Simulation summary

Within mTASK, Hf substituting for La (site 1 of 2) in La4MnOSe6 [P63mc] (1 in 8) is found to have a calculated largest gap near EF of 2.454 eV.

Within HSEsol, a Pt dopant on a Co site in tetragonal Co2Si2Zr [I4/mmm] (1 in every 10 substituted) is found to have a density of states within about 0.4 eV of the Fermi energy of 0.303 states/eV per atom.

Within DFT (PBEsol), a neutral Ga self-interstitial in trigonal Co2GaGe2 [P-3m1] (30-atom host supercell) is found to have a density of states within about 0.4 eV of the Fermi energy of 0.384 states/eV per atom.

A neutral O vacancy in NbOBrI2 [C2] (30-atom cell) was studied in optPBE-vdW, where its total spin magnetic moment of the cell equals 2 μB.

The (001) surface of SrAgTaS4 [P21/m] (7.7 Å film) was studied in r2SCAN meta-GGA, where its average nearest-neighbor distance ⟨dNN⟩ equals 2.398 Å, its distance between the top and bottom atomic planes of the slab equals 8.114 Å and its min. internuclear distance equals 2.255 Å.

The (110) face of cubic AlF6NaTl2 [Fm-3m] (thickness t = 8.8 Å) was studied in DFT-LDA, where its conduction band minimum below the vacuum level equals 3.20 eV.

The (100) face of tetragonal GdGeSc [I4/mmm] (thickness t = 4.2 Å) was studied in DFT (PBEsol), where its average nearest-neighbor distance ⟨dNN⟩ equals 2.773 Å, its distance between the top and bottom atomic planes of the slab equals 2.899 Å and its min. internuclear distance equals 2.695 Å.

Within r2SCAN meta-GGA, the (110) face of orthorhombic Fr2Se3 [Cmc21] (thickness t = 6.5 Å) is found to have a calculated smallest valence-to-conduction band gap at the same k-point of 1.658 eV.

Within PBEsol+DMFT, MgSc2MnO6 [R-3] is found to have a maximum long-time d-shell magnetic moment in the paramagnetic phase of 2.943 μB and a max. instantaneous d moment of 3.144 μB.

The (010) face of monoclinic FKSe2Zr [P21/m] (thickness t = 7.7 Å) was studied in r2SCAN meta-GGA, where its surface energy equals 0.47 J m⁻².

Within r2SCAN meta-GGA, V substituting for Sc (next to 4 As and 2 S) in Sc4As3S [Cmmm] (1 in 16) is found to have a density of states within about 0.4 eV of the Fermi energy of 0.236 states/eV per atom, an electron spin polarization in an energy window around EF of 0.09 %, a total spin magnetic moment of the cell of 2.44 μB and a largest on-site spin moment of 2.460 μB.

Within mBEEF, orthorhombic Hf2SZr [Cmcm] is found to have an enthalpy of formation of -0.78 eV atom⁻¹.

A nanosheet of monoclinic RhSbSe4 [C2/m] (1L) was studied in HSE06+D3, where its calculated smallest valence-to-conduction band gap at the same k-point equals 1.605 eV.

rhombohedral Cl6In2KLa [R3] was studied in MN15, where its calculated largest gap near EF equals 5.597 eV and its calculated energy separation between the highest filled and lowest empty states equals 5.597 eV.

orthorhombic CoO4U [Imma] was studied in LDA+U, where its calculated largest gap near EF equals 1.433 eV and its calculated energy separation between the highest filled and lowest empty states equals 1.433 eV.

Within r2SCAN meta-GGA, monoclinic AgGaHgS2Se2Zn [Cm] is found to have a bulk modulus B of 57 GPa.